Calculations on a carbon substitutional on sulfur in trigonal Pd2InS3 (P-3m1) (1 of 18 replaced) with r2SCAN+SOC yield a density of states within about 0.4 eV of the Fermi level of 0.331 states/eV per atom.